Simulation summary

## wurtzite GaN in P63mc, Be on Ga's site next to S on N's site, charge 0, Cs symmetry
RPBE at r2SCAN's lattice results
⟨d(Be–N)⟩ over 3 N neighbors of the defect Be: 1.743 Å

## w-aluminium nitride, Be_Al-Be_Al associate, charge state -1, Cs symmetry
RPBE at r2SCAN's lattice results
avg. Be–N separation (3 N neighbours, Be of the defect nearer to its closest N): 1.720 Å
avg. Be–N separation (3 N neighbours, Be of the defect more distant from its closest N): 1.784 Å